DFT results

We ran r²SCAN on Ti2Ca2O5Se2 (C2/m, no. 12) and found that its bulk/shear modulus ratio is 2.18, its speed of longitudinal sound waves is 6.14 km s⁻¹, its shear wave velocity is 3.27 km s⁻¹, its Debye velocity is 3.66 km s⁻¹, its θ_D is 432 K and its theoretical minimum κ_L is 1.1 W/m-K.

We ran r2SCAN+rVV10 on C16H11BrO2 (P-1, no. 2) and found that its average Bader volume of C is 10.2 Å3, its average Bader volume of H is 6.4 Å3, its average Bader volume of O is 16.6 Å3 and its average Bader volume of Br is 35.5 Å3.